## cubic yttrium(III) oxide, Zn incorporated on the Y sublattice, Y site, CN = 6 (O), d_avg = 2.28 Å, M = 3 μB (q = +2), 2 μB (q = +1), metastable at q = +1
HISS results
remark: the same atoms are lower as another defect; the spin is unsure; such values missed their lab check
relaxation energy (charge +2, from the geometry of charge +1): 1.33 eV
Huang Rhys factor (charge +2, from the geometry of charge +1): 38
effective phonon energy (charge +2, along the +2/+1 configuration coordinate): 30 meV
relaxation energy (charge +1, from the geometry of charge +2): 1.39 eV
Huang Rhys factor (charge +1, from the geometry of charge +2): 38
effective phonon energy (charge +1, along the +2/+1 configuration coordinate): 32 meV

## diamond cubic elemental silicon (#227), complex formed by a substitutional Ge dopant and Fe in an interstitial position, μ_tot(q = +1) = 3 μB, μ_tot(q = 0) = 2 μB
DD-r²SCAN results
remark: the pair isn't bound at some charges; such values missed their lab check
relaxation energy (charge +1, from the geometry of charge 0): 0.10 eV
Huang Rhys factor (charge +1, from the geometry of charge 0): 3.8
effective phonon energy (charge +1, along the +1/0 configuration coordinate): 26 meV
relaxation energy (charge 0, from the geometry of charge +1): 0.10 eV
Huang Rhys factor (charge 0, from the geometry of charge +1): 3.6
effective phonon energy (charge 0, along the +1/0 configuration coordinate): 27 meV

## zinc-blende Si₀.₅Ge₀.₅, complex formed by Ga incorporated on the Si sublattice and a Ge vacancy, ordered-alloy cell, N↑ − N↓ equivalent to 1 μB with defect charge 0 and 2 μB with defect charge -1
HSE06 results
remark: the same atoms are lower as another defect; the spin is unsure; such values missed their lab check
relaxation energy (charge 0, from the geometry of charge -1): 0.13 eV
Huang Rhys factor (charge 0, from the geometry of charge -1): 16
effective phonon energy (charge 0, along the 0/-1 configuration coordinate): 8 meV
relaxation energy (charge -1, from the geometry of charge 0): 0.21 eV
Huang Rhys factor (charge -1, from the geometry of charge 0): 20
effective phonon energy (charge -1, along the 0/-1 configuration coordinate): 11 meV

## ordered Hf₀.₅Zr₀.₅O₂ (#7), oxygen–zirconium divacancy, O site, CN = 1 Hf + 2 Zr, ⟨d⟩ = 2.11 Å, M = 0 μB (q = -2) and 1 μB (q = -3)
r2SCAN results
remark: from an extrapolated curve; such values missed their lab check
relaxation energy (charge -3, from the geometry of charge -2): 0.97 eV
Huang Rhys factor (charge -3, from the geometry of charge -2): 28

## wurtzite aluminium nitride (#186), Ir incorporated on the Al sublattice, μ_tot(q = 0) = 2 μB, μ_tot(q = -1) = 3 μB
HSE06 results
remark: such values missed their lab check
relaxation energy (charge 0, from the geometry of charge -1): 0.92 eV
Huang Rhys factor (charge 0, from the geometry of charge -1): 46
effective phonon energy (charge 0, along the 0/-1 configuration coordinate): 16 meV
relaxation energy (charge -1, from the geometry of charge 0): 1.03 eV
Huang Rhys factor (charge -1, from the geometry of charge 0): 48
effective phonon energy (charge -1, along the 0/-1 configuration coordinate): 18 meV

## fluorite calcium difluoride, F vacancy, μ_tot(q = +1) = 0 μB, μ_tot(q = 0) = 1 μB
r2SCAN results
remark: from an extrapolated curve; such values missed their lab check
relaxation energy (charge 0, from the geometry of charge +1): 1.83 eV
Huang Rhys factor (charge 0, from the geometry of charge +1): 49

## 4H-carborundum, complex formed by Cl incorporated on the C sublattice and F in an interstitial position, C_k site, net magnetic moment 0 μB when the charge is +2 and 1 μB when it is +1
DD-r²SCAN results
remark: such values missed their lab check
relaxation energy (charge +2, from the geometry of charge +1): 0.74 eV
Huang Rhys factor (charge +2, from the geometry of charge +1): 14
effective phonon energy (charge +2, along the +2/+1 configuration coordinate): 48 meV
relaxation energy (charge +1, from the geometry of charge +2): 0.46 eV
Huang Rhys factor (charge +1, from the geometry of charge +2): 9.5
effective phonon energy (charge +1, along the +2/+1 configuration coordinate): 42 meV

## ferroelectric orthorhombic hafnium dioxide, W incorporated on the Hf sublattice, μ_tot(q = 0) = 2 μB, μ_tot(q = -1) = 3 μB
r2SCAN results
remark: such values missed their lab check
relaxation energy (charge 0, from the geometry of charge -1): 1.39 eV
Huang Rhys factor (charge 0, from the geometry of charge -1): 45
effective phonon energy (charge 0, along the 0/-1 configuration coordinate): 26 meV
effective phonon energy (charge -1, along the 0/-1 configuration coordinate): 20 meV
emission width at 0 K (hole capture at charge -1): 0.47 eV

## α-Al2O3 (R-3c), Pb on Al's site, net spin 1 μB at charge 0 and 0 μB at charge -1
HISS results
remark: such values missed their lab check
relaxation energy (charge 0, from the geometry of charge -1): 1.37 eV
Huang Rhys factor (charge 0, from the geometry of charge -1): 29
effective phonon energy (charge 0, along the 0/-1 configuration coordinate): 39 meV
relaxation energy (charge -1, from the geometry of charge 0): 1.48 eV
Huang Rhys factor (charge -1, from the geometry of charge 0): 32
effective phonon energy (charge -1, along the 0/-1 configuration coordinate): 38 meV

## rutile TiO2 (P42/mnm), Ir on Ti's site, net spin 0 μB at charge -1 and 1 μB at charge -2
HSE06 results
remark: depends on the cell's size; from an extrapolated curve; such values missed their lab check
relaxation energy (charge -2, from the geometry of charge -1): 0.81 eV
Huang Rhys factor (charge -2, from the geometry of charge -1): 27

## zinc-blende ZnSe (F-43m), Fe on Zn's site, net spin 5 μB at charge +1 and 4 μB at charge 0
HISS results
remark: such values missed their lab check
relaxation energy (charge +1, from the geometry of charge 0): 0.29 eV
Huang Rhys factor (charge +1, from the geometry of charge 0): 12
effective phonon energy (charge +1, along the +1/0 configuration coordinate): 23 meV
relaxation energy (charge 0, from the geometry of charge +1): 0.31 eV
Huang Rhys factor (charge 0, from the geometry of charge +1): 12
effective phonon energy (charge 0, along the +1/0 configuration coordinate): 24 meV

## HfSiO₄ (hafnium orthosilicate) (#141), Mn incorporated on the Hf sublattice, μ_tot(q = +1) = 4 μB, μ_tot(q = 0) = 3 μB
HISS results
remark: the spin is unsure; such values missed their lab check
relaxation energy (charge +1, from the geometry of charge 0): 1.18 eV
Huang Rhys factor (charge +1, from the geometry of charge 0): 30
effective phonon energy (charge +1, along the +1/0 configuration coordinate): 33 meV
relaxation energy (charge 0, from the geometry of charge +1): 1.51 eV
Huang Rhys factor (charge 0, from the geometry of charge +1): 35
effective phonon energy (charge 0, along the +1/0 configuration coordinate): 38 meV

## rutile germanium oxide (#136), Os incorporated on the Ge sublattice, μ_tot(q = +1) = 3 μB, μ_tot(q = 0) = 2 μB
r2SCAN results
remark: the spin is unsure; such values missed their lab check
relaxation energy (charge +1, from the geometry of charge 0): 0.66 eV
Huang Rhys factor (charge +1, from the geometry of charge 0): 9.4
effective phonon energy (charge +1, along the +1/0 configuration coordinate): 58 meV
relaxation energy (charge 0, from the geometry of charge +1): 0.66 eV
Huang Rhys factor (charge 0, from the geometry of charge +1): 9.3
effective phonon energy (charge 0, along the +1/0 configuration coordinate): 58 meV

## α-quartz silicon dioxide (#154), complex formed by Sn incorporated on the Si sublattice and H in an interstitial position, μ_tot(q = +1) = 0 μB, μ_tot(q = 0) = 1 μB
HSE06 results
remark: such values missed their lab check
relaxation energy (charge +1, from the geometry of charge 0): 2.11 eV
Huang Rhys factor (charge +1, from the geometry of charge 0): 91
effective phonon energy (charge +1, along the +1/0 configuration coordinate): 20 meV
relaxation energy (charge 0, from the geometry of charge +1): 1.87 eV
Huang Rhys factor (charge 0, from the geometry of charge +1): 67
effective phonon energy (charge 0, along the +1/0 configuration coordinate): 24 meV

## β-Ga2O3 (C2/m), Se on O's site, on the O site with 4 Ga neighbours at a mean 2.01 Å, net spin 0 μB at charge +6 and 1 μB at charge +5
r2SCAN results
remark: it has rearranged away from the named sites; one charge is never the lowest (negative U); an unsure charge correction; such values missed their lab check
relaxation energy (charge +6, from the geometry of charge +5): 1.80 eV
Huang Rhys factor (charge +6, from the geometry of charge +5): 36
effective phonon energy (charge +6, along the +6/+5 configuration coordinate): 47 meV
effective phonon energy (charge +5, along the +6/+5 configuration coordinate): 31 meV